Computed values

monoclinic YAuSO [Cm, No. 8]; OFR2 (remark: doubtful: it includes the strain energy of another functional's geometry); mixing energy relative to YAuO2 and YAuS2 in the R-3m structure: 23.96 meV/atom